[LAK on r2SCAN geometries] amorphous multicomponent oxide with In, Ga and Zn cations in a mole ratio of 1:1:4, In atom (neighbours O at 2.08, 2.13, 2.14, 2.16 and 2.62 Å; nearest metal Zn at 3.02 Å; 2.49 Å from the defect) at interstitial H (charge +1; as a hydroxyl; nearest metals Zn at 2.3 Å, Zn at 2.4 Å, Zn at 2.4 Å, In at 2.5 Å and Zn at 2.6 Å) (remark: such values missed their lab check, which had only other elements; a learned potential made the glass; includes a lasting rearrangement of the glass): ¹¹⁵In quadrupole coupling C_Q (eQV_zz/h) = -216 MHz, η_Q = 0.70
[PBE0-D3(BJ)] gas-phase reaction Zr(NEt2)(OMe)3 → ZrH(OMe)3 + EtN=CHMe: size of the imaginary frequency along the reaction coordinate at the transition state = 222 cm⁻¹, r‡(C···H), breaking = 2.008 Å, r‡(Zr···N), breaking = 2.425 Å, forming Zr-H bond length in the transition state = 1.949 Å